Simulation summary

[r2SCAN+rVV10] In₂SnTe₂ (space group #12) (remark: elastically unstable): elastic constant (C44) = 32.4 GPa, elastic constant (C55) = 14.6 GPa, elastic constant (C66) = 2.2 GPa, elastic constant (C15) = 3.4 GPa, elastic constant (C25) = -5.2 GPa, elastic constant (C35) = 2.2 GPa
[r2SCAN+U] Co₃Cr₃Te₂O₁₆ (space group #8): elastic constant (C44) = 71.3 GPa, elastic constant (C55) = 77.4 GPa, elastic constant (C66) = 81.6 GPa, elastic constant (C15) = -7.1 GPa, elastic constant (C25) = -7.4 GPa, elastic constant (C35) = 0.6 GPa
[r2SCAN meta-GGA] Sc₂Sn₃ (space group #43): elastic constant (C44) = 18.5 GPa, elastic constant (C55) = 39.7 GPa, elastic constant (C66) = 16.7 GPa
[r2SCAN meta-GGA] La₂Ru₅B₄ (space group #69): elastic constant (C11) = 309 GPa, elastic constant (C12) = 138 GPa, elastic constant (C13) = 87.4 GPa, elastic constant (C22) = 260 GPa, elastic constant (C23) = 144 GPa, elastic constant (C33) = 306 GPa
[r2SCAN+rVV10] BaAg2GeSe2S2 (space group C2): elastic constant (C11) = 83.8 GPa, elastic constant (C12) = 27.8 GPa, elastic constant (C13) = 35.8 GPa, elastic constant (C22) = 53.0 GPa, elastic constant (C23) = 30.0 GPa, elastic constant (C33) = 83.9 GPa
[r2SCAN meta-GGA] YCoZn (space group #12): elastic constant (C44) = 31.6 GPa, elastic constant (C55) = 32.2 GPa, elastic constant (C66) = 29.9 GPa, elastic constant (C15) = -1.5 GPa, elastic constant (C25) = 17.4 GPa, elastic constant (C35) = -12.7 GPa
[r2SCAN meta-GGA] TaVGeC (space group P63mc): elastic constant (C11) = 306 GPa, elastic constant (C12) = 140 GPa, elastic constant (C13) = 164 GPa, elastic constant (C33) = 309 GPa, elastic constant (C44) = 172 GPa
[r2SCAN meta-GGA] Rh₆AuIn₅ (space group #65): elastic constant (C11) = 286 GPa, elastic constant (C12) = 97.4 GPa, elastic constant (C13) = 146 GPa, elastic constant (C22) = 286 GPa, elastic constant (C23) = 143 GPa, elastic constant (C33) = 236 GPa
[r2SCAN meta-GGA] HfTa₃B₄ (space group #25): elastic constant (C11) = 544 GPa, elastic constant (C12) = 165 GPa, elastic constant (C13) = 144 GPa, elastic constant (C22) = 508 GPa, elastic constant (C23) = 145 GPa, elastic constant (C33) = 485 GPa
[r2SCAN meta-GGA] NbRh₆Pt₂ (space group #12): elastic constant (C44) = 173 GPa, elastic constant (C55) = 124 GPa, elastic constant (C66) = 171 GPa, elastic constant (C15) = 28.3 GPa, elastic constant (C25) = 5.8 GPa, elastic constant (C35) = -38.6 GPa
[r2SCAN meta-GGA] MgZr₆Te₂ (space group #189): elastic constant (C11) = 170 GPa, elastic constant (C12) = 87.5 GPa, elastic constant (C13) = 74.1 GPa, elastic constant (C33) = 136 GPa, elastic constant (C44) = 51.4 GPa
[r2SCAN+rVV10] YZnInSe₃ (space group #63): elastic constant (C44) = 1.0 GPa, elastic constant (C55) = 27.2 GPa, elastic constant (C66) = 20.8 GPa
[r2SCAN+U] dibarium ferrite (space group #74): elastic constant (C11) = 212 GPa, elastic constant (C12) = 75.6 GPa, elastic constant (C13) = 50.4 GPa, elastic constant (C22) = 165 GPa, elastic constant (C23) = 96.2 GPa, elastic constant (C33) = 197 GPa
[r2SCAN meta-GGA] CaHfSi₂O₇ (space group #5): elastic constant (C11) = 280 GPa, elastic constant (C12) = 91.6 GPa, elastic constant (C13) = 111 GPa, elastic constant (C22) = 215 GPa, elastic constant (C23) = 128 GPa, elastic constant (C33) = 235 GPa
[r2SCAN meta-GGA] BaGa₂(P₂O₇)₂ (space group #2): elastic constant (C44) = 50.8 GPa, elastic constant (C55) = 42.5 GPa, elastic constant (C66) = 56.3 GPa, elastic constant (C14) = -2.6 GPa, elastic constant (C15) = 9.3 GPa, elastic constant (C16) = -1.0 GPa
[r2SCAN meta-GGA] SmPdSn (space group #62): elastic constant (C11) = 140 GPa, elastic constant (C12) = 52.7 GPa, elastic constant (C13) = 63.2 GPa, elastic constant (C22) = 156 GPa, elastic constant (C23) = 95.2 GPa, elastic constant (C33) = 149 GPa